Calculated properties

## MgGeO3 (C2/m)
DFT-PBEsol results
formation energy: -2.25 eV/atom
experimental value: MgGeO3 (phase not stated): formation enthalpy -1208.3 kJ/mol (298 K)

## hexagonal tin diselenide (SnSe$_{2}$) (P6$_{3}$/mmc)
PBE+D3 results
remark: doubtful: it includes the strain energy of another functional's geometry
formation energy: -0.15 eV/atom
experimental value: SnSe2 (P-3m1): formation enthalpy -124.7 kJ/mol, or -0.4308 eV/atom (298 K)